DFT results

When bulk AlN (hexagonal, P63mc) is measured, the band gap is 6.0 eV.
Q: What does HSE06@PBE give for the (10-10) layered hexagonal AlN surface (d_slab = 11.5 Å)?
A: The calculated band gap is 2.88 eV.

Task: estimate the PBE result for a nanosheet of Janus PtSSe (N = 3 layers) (remark: doubtful).
Answer: density of states within about 0.2 eV of the Fermi level 0.130 states/eV per atom